(211) CaMg4Pd2 surface (space group P4_2/mnm, No. 136), slab: large; RPBE; ΔE_ads(CO) at the RPBE level: -0.792 eV
Lu2Ni2Hg (space group Cmmm, No. 65); r2SCAN; formation energy from the elements: -0.5 eV per atom
(110) ScTiO surface (space group P4/nmm, No. 129); r2SCAN (remark: on (110), next to Sc and Ti); E_ads(dissociated NH3, adjacent fragments, r2SCAN): -2.68 eV
Co6Ge2Si (space group Amm2, No. 38); r2SCAN; volume: 11 Å^3/atom
Zn2GeSiN4 (space group Pmn2_1, No. 31); HSE06; calculated bandgap: 3.5 eV
YIn(PO4)2 (space group I-4m2, No. 119); r²SCAN+rVV10; B0: 159 GPa
zinc-blende gallium(III) nitride, H_i defect; r²SCAN, against HSE06's band edges; donor energy level below the bottom of the conduction band: 0.39 eV; deepest defect level measured from the nearest band edge: 0.39 eV; energy of the defect's acceptor level (E_VBM = 0): 2.61 eV; defect formation energy of interstitial hydrogen in the +1 charge state for EF at the top of the valence band: 0.27 eV
weberite-type Na2Te2O7; r²SCAN+rVV10; volume: 12 Å^3/atom
ordered CdTe0.75S0.25 (space group Pmm2, No. 25); derived from HSE06, and from the study of doping limits (r²SCAN+rVV10, against HSE06's band edges); width of the Fermi-level window between the doping limits: 2.06 eV
ordered Mg0.2Hg0.8Te (space group I-4, No. 82); r²SCAN+rVV10; ρ: 7.06 g/cm^3; signed distance to the hull of all other phases (positive above): 10 meV per atom; energy of cohesion: 2.04 eV per atom
(01-18) CdInSbTe surface (space group R3m, No. 160); r2SCAN; specific surface energy: 0.3 J/m²
(10-10) KLiS surface (space group P6_3/mmc, No. 194); r2SCAN; ionization potential (IP): 2.9 eV
(001) Li2ZrS3 surface (space group C2/m, No. 12), against: Si; band alignment (HSE06, as a correction to r²SCAN+rVV10) (remark: about 1.1 eV more on a face of like energy); minimum band offset relative to silicon (HSE06): -0.61 eV
TiRh2Be (space group Fm-3m), (110) surface; r2SCAN; specific surface energy: 2.6 J/m²
V2C (divanadium carbide) (space group Pbcn, No. 60), (111) surface plane; r2SCAN; specific surface energy: 3.0 J/m²
Be15CrO16 (space group Cm, No. 8); r2SCAN; formation energy from the elements: -2.8 eV per atom